DFT results

## W2Nb2CN (No. 156)
HSE06 results
calculated band gap: 0.00 eV